## Pd4SnGe3 [Pm]
r²SCAN results
resistivity times mean free path along worst axis: 22.1 ×10⁻¹⁶ Ω m²